With DD-PBE0 on r2SCAN geometries, we obtain for Zn_i in amorphous Si3N4 (mean over cells' lowest sites) (remark: not checked against measurements; a learned potential made the glass; the guest binds to a flaw of the glass in some cells; a charge between them is left out, as it didn't stay on the guest) a transition level above valence band (+2/0) of 2.28 eV.

With r2SCAN-D4//ωB97X-D3(BJ), we obtain for the gas-phase dissociative electron attachment e⁻ + YH(vinyl)2 → Y(vinyl)2 + H⁻ (remark: not checked against measurements) a thermochemical threshold energy at 0 K of 2.33 eV.

Calculations on a Cd-for-W substitution in 2H-WS2 (P6_3/mmc, #194) with r2SCAN+rVV10 with HSE06 band edges yield a highest stable charge of 0.00 e and a lowest stable charge of -2 e.

Calculations on the reaction Ni(iPr-dad)2* → Ni(CH3CH(CH3)NCHCHNC(CH3)CH3)(iPr-dad)* + H* on Ni/Si-terminated NiSi(111) (iPr-dad: 1,4-diisopropyl-1,4-diazabutadiene) with optB88-vdW//rev-vdW-DF2 (remark: the same calculation in rev-vdW-DF2 missed its lab check) yield an activation barrier from the adsorbed reactant of 0.53 eV and an energy of the transition state relative to the gas-phase reactant of -1.52 eV.

With ωB97M-V/SMD//B3LYP-D4, we obtain for the fourth intermediate in the aqueous cleavage of the Si-N bond of Si(NH2)2(OH)-NHSiH3 (a cluster model of silicon nitride) by H2SO4 (3 further explicit waters, etchant at 1 mol/L, its parts already together, associative path; at this point: adduct) a Si-N Wiberg bond order (bond to the leaving group) of 0.56, an intrinsic atomic orbital charge on the central Si of 1.81 e and an intrinsic atomic orbital charge on the leaving N of -0.99 e.

With HSE06//r2SCAN+rVV10, we obtain for Si(110):H (one H atop each top-layer Si atom) at an added H coverage of 9.6 per nm² (1.25 nm² cell) (remark: a rebuilt layer, which a real surface needn't reach; r2SCAN+rVV10 missed its lab check on level shifts) a shift of the vacuum level from the unmodified surface (against the potential deep in the slab) of 0.07 eV.

Calculations on the O-on-S substitutional defect in unsupported monolayer 2H-MoS2 subjected to 2% equibiaxial compression with rev-vdW-DF2 (remark: not checked against measurements) yield a formation energy when neutral (from O2 gas and α-S) of -1.61 eV.

With r2SCAN-D4//ωB97X-D3(BJ), we obtain for the gas-phase dissociation ClF → Cl + F (remark: not checked against measurements) a bond dissociation energy at 0 K of 2.59 eV.

Calculations on an O atom (bonded to C and Hf, and to Mo of the surface) of intact adsorbed Hf(OMe)4 on (110) surface of molybdenum with a 2×1 superstructure of oxygen in threefold hollows at half-monolayer coverage (coverage 0.89 per nm²) with PBEsol ΔSCF on r2SCAN+rVV10 geometries (remark: not checked against measurements) yield a core-level O 1s binding-energy shift (relative to O bonded to C and Hf in gaseous Hf(OMe)4, after adding the adsorbate-free surface's work function) of -0.21 eV.

With r2SCAN+rVV10, we obtain for the reaction HfCp(NMe2)3 → C11H22HfN3* + H* (by C-H scission; HfCp(NMe2)3 = (cyclopentadienyl)tris(dimethylamido)hafnium) at a full inhibitor layer of 1,2,4-triazole (bound by triazole → C2H3N3*; 2.7 per nm²) on W(110) (clean surface) (1.48 nm² cell) a Bader charge of the reacting W atom at the transition state of 0.47 e, a Bader charge of the reacting C atom at the transition state of 0.55 e and a Bader charge of the reacting H atom at the transition state of -0.36 e.

Calculations on a Zn atom (bonded to 3 O; 3.66 Å from the defect) at interstitial H (charge -1; as H on metal; nearest metals In at 1.7 Å, Ga at 3.1 Å, Ga at 3.5 Å, Zn at 3.7 Å and Ga at 3.7 Å) in underdense amorphous InGaZnO4 of density 5.24 g/cm³ with DFT (r2SCAN) (remark: such values missed their lab check; a learned potential made the glass; usually not the lowest form at this charge) yield a quadrupole coupling C_Q of ⁶⁷Zn of 48.1 MHz and a field-gradient asymmetry η of 0.42.

With DFT (r2SCAN), we obtain for an O atom (bonded to 4 In; 3.58 Å from the defect) at an O vacancy (charge +2; the missing O was bonded to 4 In; nearest metals In at 2.0 Å, In at 2.4 Å, In at 2.5 Å, In at 2.7 Å and In at 3.2 Å) in In2O3 with an amorphous structure (remark: not checked against measurements; a learned potential made the glass; includes a lasting rearrangement of the glass; without the cell's charged background, about 0.2 eV higher per unit of positive charge; with the core hole its sign may differ) an initial-state O 1s binding-energy shift (relative to its element's mean in the defect-free film) of 0.38 eV and an initial-state O 1s binding-energy shift (relative to the same atom without the defect) of -0.02 eV.

Calculations on a pair made of a C-for-As substitution and an O-for-As substitution in aluminum arsenide AlAs (in its lowest form at each charge) with DFT (r2SCAN) (remark: the pair may not be bound; not checked against measurements) yield a lowest principal value of the elastic dipole (positive if it expands the crystal) (charge -2, Fermi level at the valence band top) of -30.6 eV, a middle principal value of the elastic dipole (positive if it expands the crystal) (charge -2, Fermi level at the valence band top) of -27.5 eV and a highest principal value of the elastic dipole (positive if it expands the crystal) (charge -2, Fermi level at the valence band top) of -14.5 eV.

Calculations on the reaction IrCl(CO)3* + Zn* → Ir(CO)3* + ZnCl* on Ir(111) with r2SCAN+rVV10//rev-vdW-DF2 (remark: the same calculation in rev-vdW-DF2 missed its lab check; a lower minimum lies just before the saddle; the top lies below the separated reactants or products) yield an activation barrier from the separately adsorbed reactants of -0.16 eV.

With rev-vdW-DF2//r2SCAN+rVV10, we obtain for the reaction O-H* + SiMe3(NMe2) → O-SiMe3* + HNMe2 (first ligand exchange) on bixbyite-structure Y2O3(111) surface hydroxylated with 3.1 bridge-bonded OH per nm² (1.94 nm² cell) (remark: r2SCAN+rVV10 missed its lab check on barriers) an activation barrier (from the adsorbed state) of 1.09 eV, a transition-state energy (relative to the separated reactants) of 0.37 eV, a reverse barrier (from the adsorbed products) of 2.23 eV and an overall barrier (largest rise from any state to a later one, desorption included) of 1.09 eV.

With r2SCAN+rVV10, we obtain for a Cl atom (bonded to Ti) of intact adsorbed TiCl4 on pristine monoclinic HfO2(-111) (coverage 0.76 per nm²) a bond length Cl-Ti of 2.19 Å and a height above the adsorbate-free surface's top heavy atom of 3.3 Å.

With DFT (r2SCAN), we obtain for slip along [010] on the (001) plane of orthorhombic palladium silicide PdSi (Pnma, #62) (between atomic planes 0.88 Å apart, axes b < a < c) (remark: not checked against measurements) a unstable stacking fault energy (relaxed only along the normal) of 1389 mJ/m², a fraction of the slip at the energy's maximum (relaxed only along the normal) of 0.5 and a greatest restoring stress (relaxed only along the normal) of 14.17 GPa.

Calculations on the gas-phase reaction IrCl(PF3)2 + H2 → IrH(PF3)2 + HCl with CCSD(T)//PBE0-D3(BJ) (remark: not checked against measurements) yield a reaction enthalpy at 298 K of 120.8 kJ/mol.

Calculations on anatase TiO2 with 2 Sc for Ti and 1 W for Ti in 16 formula units (lowest arrangement found, stress-free, space group P-4m2, the ideal anatase cell's axes a ≤ b) with DFT (LDA) (remark: not checked against measurements; functionals give different space groups) yield a lattice constant a of 3.769 Å, a lattice constant b of 3.769 Å, a lattice constant c of 9.583 Å and a volume per formula unit of 34.02 Å³.

Calculations on the gas-phase reaction Al(N(CH3)2)2Br → Al(N(CH3)2)(CH3N)Br + CH3 with a collision-limit estimate on ωB97M(2)//PBE0-D3(BJ) with Lindemann falloff (remark: not checked against measurements) yield a log10 of an upper bound on the rate constant in s⁻¹ (300 °C, in 100 Pa of N2) of -13.9.

With DFT (r2SCAN), we obtain for t-phase HfO2 (P42/nmc) with 3.12% Be (cation-site basis) and 1.56% compensating O vacancies (O-site basis) (stress-free, one quasi-random Hf31BeO63 cell) (remark: the same calculation in r2SCAN+rVV10 missed its lab check; the tetragonal cell is distorted, and is tetragonal only on average; the cell is held, and may deform if free) a mean static permittivity (at fixed strain) of 36.5, a lowest principal static permittivity (at fixed strain) of 19.2, a middle principal static permittivity (at fixed strain) of 39.5 and a highest principal static permittivity (at fixed strain) of 50.7.

Calculations on interstitial H in amorphous In-Zn oxide (In:Zn = 1:1) (mean over samples) with HSE06 (relaxed in HSE06) (remark: a learned potential made the glass; not checked against measurements; the RPA puts such levels lower in energy; some of its traps are shallow in r2SCAN, and may ionise in a larger cell) yield a transition level below conduction band (+1/-1, between each charge's most stable site) of -0.73 eV.

Calculations on V/N co-substituted polar orthorhombic Hf0.5Zr0.5O2, V at 6.25% of the cation sublattice and N at 3.12% of the anion sublattice (stress-free, one quasi-random Hf15Zr15V2O62N2 cell, single domain, axis 1 the long one and 3 along the polarization as counted from fluorite) with hybrid DFT (HSE06) (remark: not checked against measurements) yield an elastic constant C44 of 87 GPa, an elastic constant C55 of 69 GPa and an elastic constant C66 of 112 GPa.

Calculations on the (10-11) TB in MoP (WC structure) with PBEsol + Landauer transport (remark: the same calculation in r2SCAN missed its lab check on pure metals' clean boundaries) yield a specific resistance of 1.37 fΩ m², a mean electron reflection probability of 48.9 % and a Landauer conductance per area of 0.3581 ×10¹⁵ S/m².